Computed values

Within r2SCAN meta-GGA, the Cr$_{3}$Pt(111) surface (Pm$\bar{3}$n, no. 223) (half a layer of Pt termination above 3 Cr) is found to have an isotropic surface stress f (tensile positive) of 0.2 N/m. the Ti$_{3}$B$_{2}$(110) surface (P4/mbm, no. 127) (half a layer of Ti termination above Ti) was studied in r2SCAN meta-GGA, where its isotropic surface stress f (tensile positive) equals 3.1 N/m. the IrSiSe(001) surface (P2$_{1}$/c, no. 14) (Se termination above Si) was studied in r2SCAN meta-GGA, where its isotropic surface stress f (tensile positive) equals -0.1 N/m. Within r²SCAN+U, the BaMnFeF$_{7}$(010) surface (P2$_{1}$/c, no. 14) (F termination above F and Mn) is found to have an isotropic surface stress f (tensile positive) of 0.0 N/m. the Sc$_{3}$Ru$_{3}$GeP$_{2}$(10$\bar{1}$0) surface (P$\bar{6}$2m, no. 189) (Sc termination above P) was studied in r2SCAN meta-GGA, where its isotropic surface stress f (tensile positive) equals 1.8 N/m. Within r2SCAN meta-GGA, the HoNiSi$_{2}$(100) surface (Cmcm, no. 63) (HoNiSi$_{2}$ termination above HoNiSi$_{2}$) is found to have an isotropic surface stress f (tensile positive) of 1.9 N/m. Within r²SCAN+rVV10, the (001) surface of C5H3ClCuNS (P21/c) (ending in H over H, C (out of CH), C (out of CN), Cl (out of CSCl), C, C, CS (out of CSCl), N (out of CN), H (out of CH), Cu and H) is found to have an isotropic surface stress f (tensile positive) of 0.0 N/m. Within r2SCAN meta-GGA, the (101) surface of Ba6Fe8S15 (I4/m) (ending in half a plane of S over Fe) is found to have an isotropic surface stress f (tensile positive) of 0.3 N/m. Within r²SCAN+rVV10, the BaCaMnTe$_{3}$(130) surface (Cmcm, no. 63) (Mn termination above Ba) is found to have an isotropic surface stress f (tensile positive) of 0.4 N/m. the Sc$_{2}$IrO$_{6}$(100) surface (P4$_{2}$/mnm, no. 136) (O termination above 2 O) was studied in r2SCAN meta-GGA, where its isotropic surface stress f (tensile positive) equals 0.4 N/m. the Ba$_{3}$Ag$_{4}$Bi$_{4}$(011) surface (Immm, no. 71) (Ba termination above Ag and Bi) was studied in r²SCAN+rVV10, where its isotropic surface stress f (tensile positive) equals 0.8 N/m. Within r2SCAN meta-GGA, the ordered NiGe$_{0.5}$Si$_{0.5}$(110) surface (Pmc2$_{1}$, no. 26) (GeSi termination above 2 Ni) is found to have an isotropic surface stress f (tensile positive) of 0.2 N/m.